DFT results

B migration by the vacancy mechanism in In2O3 (bixbyite, on In's site, paired with a vacancy of In, charge -3) was studied in RPA+ on HSE06's orbitals (remark: this method missed its lab check), where its 3D migration barrier equals 2.30 eV.